First-principles data

clean (0001) surface of ruthenium, reaction CH3O3S* → CH3* + O3S* at a full inhibitor layer of methanesulfonic acid (bound by MeSO3H → CH3SO3* + ½ H2; 5.7 per nm²), 1.57 nm² supercell by optB88-vdW//r²SCAN+rVV10 (remark: r2SCAN+rVV10 missed its lab check on layers' densities and losses; a product that is written as adsorbed lies loose; the products may lie far above their lowest places) -> reaction energy (to the adsorbed products) 0.96 eV